Calculated properties

Q: What does LDA + Kubo-Greenwood on PBEsol geometries give for antisite disorder in TiAl (P4/mmm) (direction-averaged, atomic motion neglected, long-range order 0.49, ordered limit 1, random limit 0) (remark: not checked against measurements)?
A: The ρ_res is 150 μΩ-cm.

Task: estimate the r2SCAN + Kubo-Greenwood on PBEsol geometries result for randomly placed Si atoms on Ti sites in TiN (Fm-3m) (12.0 per 100 lattice sites, or 24% of the Ti sites, atoms at rest, averaged over directions) (remark: not checked against measurements).
Answer: ρ_res 117 μΩ-cm and concentration-normalised residual resistivity of the defects 9.7 μΩ cm per % of sites

Q: What does LDA + Kubo-Greenwood on PBEsol geometries give for randomly placed Al vacancies in Ni2Al3 (P-3m1) (5% of Al sites, equivalent to 3.0 per 100 total lattice sites, no thermal vibrations, isotropic average) (remark: not checked against measurements; over 15% unsure, as the sampled cells differ)?
A: The ρ_res is 37.4 μΩ-cm and the concentration-normalised residual resistivity of the defects is 12 μΩ cm per % of sites.

Q: What does r2SCAN + Kubo-Greenwood on PBEsol geometries give for randomly placed Al atoms on Ir sites in Ir (Fm-3m) (concentration of 12.0 per 100 host sites, no thermal vibrations, isotropic average) (remark: not checked against measurements; spin-orbit coupling, which is left out, would probably raise it)?
A: The ρ_res is 52.6 μΩ-cm and the concentration-normalised residual resistivity of the defects is 4.4 μΩ cm per % of sites.